Crystal & Space group & Case & measured & Functional & Remark & Result \\
\hline
L12 Pt₃Cu & Pm-3m & Hᵢ defect & - & DFT-r2SCAN & - & binding energy of one added H atom -0.51 eV; volume that one added H atom takes up 4.1 Å³; change of the cell's net moment with one H atom added 0.00 μB \\
B1 C1 Sc1 & P6₃/mmc & - & - & r2SCAN+rVV10 & - & magnetic moment 0.00 μB per atom \\
cation-ordered rock-salt Li₃NbO₄ & - & - & - & DFT-HSE06 & - & theoretical least direct gap 5.51 eV \\
Ga3 In1 O6 & Cm & - & - & DFT-HSE06 & or more & least vertical distance from the electrons' band to the next, near its edge, in HSE06 3 eV \\
Mg5 Rh3 & I4/mmm & - & - & r2SCAN+rVV10 & with most of the surface rearranged & elongation of the equilibrium shape 1; flatness of the equilibrium shape 1.08; share of the equilibrium shape on its main form of face 25 %; mean surface energy of the equilibrium shape 1.422 J/m²; formation energy of a 5 nm particle -0.214 eV per atom; sphericity of the equilibrium shape 0.96 \\
Cd3 Mn1 Te4 & Pmm2 & - & - & r2SCAN+rVV10 & - & density 5.57 g/cm³; energy above competing phases 9 meV/atom; cohesive energy 2.70 eV/atom \\
Ba2 Bi1 O6 Ta1(110) slab & C2/m & - & - & DFT-r2SCAN & perhaps lowered by a distortion & surface energy 0.65 J/m² \\
Cd1 Mg2 Te3 & P3m1 & - & - & r2SCAN+rVV10 & - & shear modulus 13 GPa; Young's modulus 36 GPa \\
O5 V1 Y2 & C2/c & - & - & r2SCAN+U & the magnetic order is undecided & magnetic moment 0.12 μB per atom \\
Bi3 Cu1 La5 & P6₃/mcm & - & - & DFT-PBEsol & - & bulk modulus 58 GPa \\
Ag2 Pd1 Sn4 & C2/m & - & - & r2SCAN+rVV10 & - & volume 22.7 Å³ per atom \\
Hf1 Se1(0001) slab & P-6m2 & - & - & DFT-r2SCAN & - & surface energy 1.47 J/m² \\
Cu1 F1 Nb1 O3 & P-1 & - & - & DFT-HSE06 & - & bulk modulus in HSE06 95 GPa; shear modulus in HSE06 50 GPa; Young's modulus in HSE06 127 GPa \\
C1 Si2 Th1 W2(102) slab & P4/mmm & - & - & r2SCAN+rVV10 & - & surface energy 2.30 J/m² \\
N6 Si2 Sr5 & P2₁2₁2₁ & - & - & DD-r2SCANH with spin-orbit coupling & - & theoretical band gap 3.43 eV \\
N2 Ti3 Zn1 & P6₃/mmc & dilute O impurity & - & DFT-r2SCAN & - & heat of solution of O on N's site -4.56 eV; heat of solution of O on N's site at saturation 0.53 eV; change of volume by one atom of O on N's site -0.9 Å³ \\
Ga3 Ni4 Ti1(110) slab & Im-3m & - & - & DFT-r2SCAN & - & adsorption energy of whole H2O in r2SCAN -1.06 eV \\
C5 Nb2 Ta4 & C2/m & Pᵢ defect & - & DFT-r2SCAN & - & binding energy of one added P atom -1.67 eV; volume that one added P atom takes up 13.2 Å³; change of the cell's net moment with one P atom added 0.00 μB \\
Ir1 Nb1(011) slab & Pmma & - & - & DFT-r2SCAN & - & surface energy 2.53 J/m² \\
Cu2 Se2 Sn1 Te2 Zn1 & C2 & - & - & r2SCAN+rVV10 & - & shear modulus 25 GPa; Young's modulus 66 GPa \\
Ga1 In8 Te16 Y7(0001) slab & R-3m & - & - & DFT-r2SCAN & perhaps lowered by a distortion & surface energy 0.25 J/m² \\
Ba1 O6 Sr1 Ti2 & P4/mmm & - & Ba0.5Sr0.5TiO3 (alloy, Pm-3m): optical gap = 3.96 eV (film) & DFT-HSE06 & - & theoretical band gap 3.29 eV \\
Li2 Ni1 O8 W2 & P-1 & neutral V_O defect & - & r2SCAN+U & - & change of the net moment by a vacancy 2 μB \\
O7 Sr2 Ta2 & Cmcm & atoms: as cut & band gap = 4.6 eV (powder) & G0W0 from r2SCAN & - & theoretical band gap by G0W0 5.05 eV \\
Be1 Co8 Nb8 O48 Sr15 & P1 & - & - & r2SCAN+U & - & density 5.86 g/cm³; energy above competing phases 38 meV/atom \\
Ga20 La11 Lu1 O48 & F222 & - & - & DFT-HSE06 & - & volume 12.6 Å³ per atom \\
RhPSe & P213 & - & - & DFT-r2SCAN & - & formation energy -0.74 eV per atom \\
MnFe14Si & Cmmm & (111) surface & - & DFT-r2SCAN & - & surface energy 2.36 J/m² \\
Hg1 S4 Zn3(210) slab & Pmn2₁ & - & - & r2SCAN+rVV10 & - & surface energy 0.54 J/m² \\
La6 O12 Te1 & R-3 & - & - & DFT-r2SCAN & - & theoretical band gap 3.57 eV \\
Mg2HgS3 & Fdd2 & - & - & DFT (LDA) & - & formation energy -1.03 eV per atom \\
Cd2 S1 Se2 Zn1 & Cmc2₁ & - & - & DFT-r2SCAN & - & electronic permittivity by r2SCAN 6.04 \\